* InRh5Sc4 (P4/mmm, tetragonal), neutral Rh vacancy (next to 6 Rh and 8 Sc), 40-atom supercell, referenced to the pure elements: GGA-PBEsol energy of formation 2.59 eV
* Cs4Te3Se3 (P1, triclinic): r²SCAN average distance between each Se atom and its closest neighbour 2.568 Å